scandium niobate (010) with a hexagonal gallium nitride (10-10) overlayer / r2SCAN+rVV10 / ideal work of separation (W_sep) 1.82 J m-2 / shortest nearest-neighbour distance across the interface 1.97 angstrom / interfacial dipole energy 0.61 eV
interface between crystalline rhenium and a-HfO2, with 2 O/nm² at the interface / r2SCAN with HSE06 band edges (remark: a learned potential made the glass; doubtful) / p-type barrier height 3.562 eV